Computed values

Ag2Te3 [Immm], (0 0 1) face, 14.9 Å thick film by GGA-PBEsol => work function 4.91 eV
Mg4La2PtAg [Amm2], (1 1 0) face, 5.8 Å thick film by SCAN+rVV10 => work function 3.51 eV
B4PAsSb2 [R3m], (11-20) face, 5.2 Å thick film by LDA => work function 5.31 eV
Ni3Cu [R-3m], (11-20) face, 3.7 Å thick film by r²SCAN => work function 4.35 eV
BaTaSe3 [P63/mmc], (10-10) surface, 18.4 Å film by GAM => work function 3.10 eV
IrCo3 [P-6m2], (11-20) face, 6.4 Å thick film by r²SCAN => work function 4.59 eV
Sr2Ir2Si [C2/c], (100) surface, 9.6 Å film by vdW-DF-cx => work function 1.43 eV
InGa4Al [C2/m], (1 1 0) face, 11.8 Å thick film by BEEF-vdW => work function 4.47 eV